Computed values

We ran RPBE at r2SCAN's lattice on O<sub>i</sub> in α-quartz silicon dioxide in P3<sub>2</sub>21, No. 154 (charge +1, C1 symmetry, atom: the defect's O, with 1 O and 1 Si as neighbours) and found that its Einstein wavenumber ν̃_E in the stiffest direction with the remaining atoms held fixed is 817 cm-1. When the F<sub>i</sub>–Al<sub>Si</sub> complex in 4H-carborundum (4H polytype, charge 0, Cs symmetry, atom: the defect's F, with 1 C and 1 Al as neighbours) is calculated with r2SCAN, the Einstein wavenumber ν̃_E in the stiffest direction with the remaining atoms held fixed is 789 cm-1, the second-highest vibrational wavenumber from the single-atom partial Hessian (all other atoms frozen) is 265 cm-1 and the lowest vibrational wavenumber from the single-atom partial Hessian (all other atoms frozen) is 143 cm-1. When N<sub>i</sub> in c-elemental silicon (charge -1, C2 symmetry, atom: the defect's N, with 2 Si as neighbours) is calculated with r2SCAN, the Einstein wavenumber ν̃_E in the stiffest direction with the remaining atoms held fixed is 1096 cm-1, the second-highest vibrational wavenumber from the single-atom partial Hessian (all other atoms frozen) is 350 cm-1 and the lowest vibrational wavenumber from the single-atom partial Hessian (all other atoms frozen) is 119 cm-1. We ran r2SCAN on the C<sub>Si</sub>–C<sub>N</sub> complex in β-trisilicon tetranitride (charge +1, C1 symmetry, atom: the defect's C nearest to N, with 3 N and 1 C as neighbours) (remark: the structure may be metastable in r2SCAN) and found that its Einstein wavenumber ν̃_E in the stiffest direction with the remaining atoms held fixed is 850 cm-1, its second-highest vibrational wavenumber from the single-atom partial Hessian (all other atoms frozen) is 762 cm-1 and its lowest vibrational wavenumber from the single-atom partial Hessian (all other atoms frozen) is 718 cm-1. When the V<sub>O</sub>–Si<sub>Hf</sub> complex in baddeleyite-type hafnium dioxide (charge 0, at a 3-fold site of O, C1 symmetry, atom: the defect's Si, with 3 O as neighbours) is calculated with r2SCAN, the Einstein wavenumber ν̃_E in the stiffest direction with the remaining atoms held fixed is 489 cm-1, the second-highest vibrational wavenumber from the single-atom partial Hessian (all other atoms frozen) is 433 cm-1 and the lowest vibrational wavenumber from the single-atom partial Hessian (all other atoms frozen) is 379 cm-1.